CdMg3Sn2O8 (space group Imm2) by PBE (remark: doubtful) -> hole mass (harmonic mean over directions) 2.274 m_e
CaH12O6Br2 (space group P321), +1% axial strain along [0001] at fixed cross-section by PBEsol (remark: doubtful) -> hole mass (harmonic mean over directions) 1.327 m_e
SnSb2Te4, sheet, +0.75% biaxial strain in its plane by revPBE+D3 -> hole mass (harmonic mean over directions) 0.515 m_e
scandium indium aluminum nitride Sc2In3AlN6 (space group Pm), uniaxial [100] strain of -1% by PBEsol -> hole mass (harmonic mean over directions) 0.670 m_e, energy relative to the unstrained cell 1.110 meV/atom, uniaxial stress, positive in tension -3.010 GPa
Cs2Tl2Br3Cl3 (space group Fmm2), uniaxial [010] strain of +1.6% by r2SCAN (remark: doubtful) -> hole mass (harmonic mean over directions) 0.566 m_e
Mg2SnGeO6 (space group R3) by mBJ -> hole mass (harmonic mean over directions) 2.277 m_e
orthorhombic silver(I) sulfate by mBJ -> hole mass (harmonic mean over directions) 1.874 m_e
t-zirconium oxide, ε_biax = -3% in the (100) plane by LDA (remark: doubtful) -> hole mass (harmonic mean over directions) 1.462 m_e
germanium(II) sulfide (GeS), atomically thin sheet by LDA -> hole mass (harmonic mean over directions) 0.210 m_e, mean in-plane Young's modulus of the sheet 32.82 N/m
LaOI (space group P4/nmm) by PBE+D3(BJ) -> hole mass (harmonic mean over directions) 0.670 m_e
Ga3AlP3As (space group R3m), -4.5% biaxial strain in the (11-20) plane, other dimensions held by PW91 -> hole mass (harmonic mean over directions) 0.276 m_e
β-CdH2O2, uniaxial [11-20] strain of +1.5% by LDA (remark: doubtful) -> hole mass (harmonic mean over directions) 1.040 m_e
ScSi2TaO8 (space group I-4m2) by PBEsol -> hole mass (harmonic mean over directions) 2.232 m_e
WMo2S6 (space group Cm), -1.5% biaxial strain in the (001) plane by PBE+D3(BJ) -> hole mass (harmonic mean over directions) 0.819 m_e, energy relative to the unstrained cell 7.490 meV/atom, mean in-plane stress, positive in tension -4.531 GPa
tungsten chromium selenide WCrSe4 (space group P-6m2) by rev-vdW-DF2 -> hole mass (harmonic mean over directions) 1.401 m_e
antiperovskite Na3OCl, ε_biax = -2% in the (111) plane by PBEsol -> hole mass (harmonic mean over directions) 1.588 m_e, energy relative to the unstrained cell 3.350 meV/atom, mean in-plane stress, positive in tension -1.434 GPa
ordered CdS0.5Se0.5 (space group P-4m2) by LDA -> hole mass (harmonic mean over directions) 0.164 m_e
ordered WS1.25Se0.75 (space group P3m1) by GLLB-SC -> hole mass (harmonic mean over directions) 0.959 m_e
lead hafnium tin oxide Pb2HfSnO6 (space group P4/mmm) by PBE -> hole mass (harmonic mean over directions) 1.675 m_e
tetragonal PbTiO3 (space group P4mm), +0.8% biaxial strain in the (110) plane by PBE+U -> hole mass (harmonic mean over directions) 0.587 m_e, energy relative to the unstrained cell 0.598 meV/atom, mean in-plane stress, positive in tension 1.242 GPa
W2Se3S (space group Cm), -1.5% biaxial strain in the (100) plane by r²SCAN+rVV10 -> hole mass (harmonic mean over directions) 0.902 m_e, energy relative to the unstrained cell 7.456 meV/atom, mean in-plane stress, positive in tension -4.002 GPa
BST 50/50 (BaSrTi2O6) (space group P4/mmm) by PBE (remark: doubtful) -> hole mass (harmonic mean over directions) 1.155 m_e
HfSi3O8 (space group C2/m) by PBE -> hole mass (harmonic mean over directions) 1.579 m_e
AgCd2CCl (space group P4/mmm) by LAK -> hole mass (harmonic mean over directions) 0.489 m_e